Simulation summary

pyridine adsorbed on amorphous SiO2 with 4.1 OH per nm², associative (non-dissociative) adsorption at 0.69 nm⁻²; RPA@PBEsol//r2SCAN+rVV10 (remark: the same calculation in CCSD(T)-corrected RPA+rSE missed its lab check; one small patch, and a learned potential made the glass; the surface is metastable, as it has a lower form); E_slab+ads − E_slab − E_ads,free -0.97 eV